Computed values

Ru substituting for Al at the Σ5 (210)[001] symmetric tilt grain boundary in CsCl-type RuAl, 0.84 solute atoms per nm² / LDA (remark: the functionals differ on the solute's moment) / magnetic moment of the Ru solute 0.00 μB